Computed values

HSE run on alpha-Al2O3 in R-3c, N–Ga complex (NO–GaAl), in its lowest form at each charge (remark: the supercell may bias an open shell's anisotropy; not checked against measurements) finished: lowest principal elastic dipole moment at charge 0 (positive sign: defect expands the lattice) = 4.5 eV, middle principal value of the elastic dipole tensor P_ij at q = 0 (positive = expands the crystal) = 9.9 eV, largest eigenvalue of the defect force-dipole tensor at charge 0 (positive when the defect expands the lattice) = 10.8 eV
r²SCAN run on 4H-SiC, vanadium replacing Si complexed with F replacing C, in its lowest form at each charge (remark: not checked against measurements) finished: lowest principal elastic dipole moment at charge 0 (positive sign: defect expands the lattice) = -1.1 eV, middle principal value of the elastic dipole tensor P_ij at q = 0 (positive = expands the crystal) = 11.2 eV, largest eigenvalue of the defect force-dipole tensor at charge 0 (positive when the defect expands the lattice) = 29.0 eV
HSEsol run on beta-Ga2O3 in C2/m, Si–Mg complex (SiGa–MgGa), in its lowest form at each charge (remark: the supercell may bias an open shell's anisotropy; not checked against measurements) finished: lowest of the three principal elastic dipole components, charge +1, Fermi level pinned to the VBM (positive = lattice dilation) = -3.3 eV, middle principal elastic dipole moment at charge +1, Fermi level at VBM (sign convention: positive expands the crystal) = -1.1 eV, maximum eigenvalue of the elastic dipole tensor P_ij for q = +1 and E_F = E_VBM (positive = expansive) = 1.8 eV